Computed values

Task: estimate the r2SCAN+U+rVV10 result for the (110) surface of C8H16Mn3N6O16 in P-1 (ending in half a plane of H over half a plane of H and OH, from the bulk band edges).
Answer: electron affinity 2.56 eV